Crystal	Case	Functional	Remark	Result
bare Ru(0001)	band of the Ru-C stretch of C bonded to O and Ru (2 modes per cell) at the reacting site after the step W(CO)5* → W(CO)4* + CO* (earlier: W(CO)6 dissociates at its bond to CO), 1.0 nm² cell	GGA-PBEsol	not checked against measurements; the product may have lower forms	infrared band strength per cell for out-of-plane polarisation 0.9 km/mol
α-cristobalite SiO2(101) with 4.9 single silanols per nm²	band of the antisymmetric deformation of CH3 bonded to O (2 modes per cell) at the reacting site after the step O-H* + SiMe3(OMe) → O-SiMe2(OMe)* + CH4, 1.6 nm² cell	r²SCAN+rVV10	not checked against measurements; the product may have lower forms	infrared band strength per cell for out-of-plane polarisation 1.4 km/mol
amorphous InGaZnO4 surface model (OH coverage = 6.9 nm⁻²)	band of the scissor of CH2 bonded to C and Zn (one mode per cell) at the reacting site before the step O-H* + O-ZnEt* → (O)2Zn* + C2H6 (earlier: ZnEt2 binds at O-H and loses Et as C2H6), 1.2 nm² cell	GGA-PBEsol	not checked against measurements; one small patch, and a learned potential made the glass; rough, from few k-points	IR intensity per cell summed over both in-plane directions 0.1 km/mol
hydroxylated monoclinic HfO2(-111) slab carrying 2.3 bridging and 2.3 terminal OH groups per square nanometer	band of the skeletal bend at Mo bonded to Cl and four O (mixed with the skeletal bend at Hf bonded to seven O; one mode per cell) at the reacting site before the step O-H* + O-MoO2Cl* → (O)2MoO2* + HCl (earlier: MoO2Cl2 binds at O-H and loses Cl as HCl), 1.3 nm² cell	GGA-PBEsol	not checked against measurements; other bonds also changed, which the equation doesn't show; less sure, as it couples to atoms that were held	infrared band strength per cell for out-of-plane polarisation 0.3 km/mol
Si(001)-2x1 with a chemisorbed H layer	band of the rock of SiH2 bonded to two Si (one mode per cell) at the reacting site before the step H* + H* → H2(g) (with both atoms from the first of two neighbouring top atoms that aren't dimerised (SiH-H and SiH-H); each site atom also has an outer H), 2.4 nm² cell	rev-vdW-DF2	not checked against measurements; less sure, as it couples to atoms that were held	infrared band strength per cell for out-of-plane polarisation 0.0 km/mol
β-phase Si3N4 (0001) surface with areal densities of 6.0 NH2/nm² and 6.0 NH/nm²	band of the symmetric Si-N stretch of NH bonded to two Si (mixed with the rock of SiH3 bonded to N; skeletal bend at SiH3 bonded to N; one mode per cell) at the reacting site after the step N-H* + SiH3(NiPr2) → N-SiH3* + HNiPr2, 1.5 nm² cell	GGA-PBEsol	not checked against measurements; the product may have lower forms	infrared band strength per cell for out-of-plane polarisation 17 km/mol
adsorbate-free Mo(110)	band of the scissor of CH2 bonded to three Mo (one mode per cell) at the reacting site after the step Me* → CH2* + H* (earlier: Me is adsorbed alone), 1.1 nm² cell	rev-vdW-DF2	not checked against measurements; the product may have lower forms	infrared band strength per cell for out-of-plane polarisation 6.2 km/mol
Ge(111), with one H on each top Ge atom	band of the skeletal bend at Hf bonded to Ge and three N (mixed with the skeletal bend at N bonded to two C and Hf; torsion of CH3 bonded to N; one mode per cell) at the reacting site after the step Ge-H* + Hf(NMe2)4 → Ge-Hf(NMe2)3* + HNMe2, 1.2 nm² cell	GGA-PBEsol	not checked against measurements; the product may have lower forms	infrared band strength per cell for out-of-plane polarisation 7.3 km/mol
TiN(111), with a full layer of O in the places of the next N, and H on one O in three	band of the bend of OH bonded to three Ti (mixed with the symmetric Ti-O stretch of O bonded to three Ti; the higher in wavenumber of 2 such; 3 modes per cell), 0.9 nm² cell	GGA-PBEsol	not checked against measurements; an idealized termination	infrared band strength per cell for out-of-plane polarisation 0.0 km/mol
hydroxyl-covered (0001) facet of hexagonal-phase La2O3 (10.0 OH/nm²)	band of the O-H stretch of weakly hydrogen-bonded OH bonded to Hf and two La (one mode per cell) at the reacting site before the step O-HfCl3* + H2O → O-HfCl2(OH)* + HCl (earlier: HfCl4 binds at O-H and loses Cl as HCl), 1.2 nm² cell	GGA-PBEsol	not checked against measurements; one of several forms of this termination; rough, from few k-points	IR intensity per cell summed over both in-plane directions 16 km/mol
α-Al2O3(0001) (hydroxylated, bridging OH: 15.3 nm⁻²)	band of the bend of OH bonded to two Al (the 2nd highest in wavenumber of 3 such; 2 modes per cell) at the reacting site before the step O-H* + Si(nPr)Cl3 → O-Si(nPr)Cl2* + HCl, 1.4 nm² cell	r²SCAN+rVV10	not checked against measurements; less sure, as it couples to atoms that were held	infrared band strength per cell for out-of-plane polarisation 4.8 km/mol
bare Al(111)	band of the symmetric Si-C stretch of CH3 bonded to Si (one mode per cell) at the reacting site after the step SiMe3(NMe2) → SiMe3* + NMe2*, 1.1 nm² cell	GGA-PBEsol	not checked against measurements; the product may have lower forms	infrared band strength per cell for out-of-plane polarisation 7.2 km/mol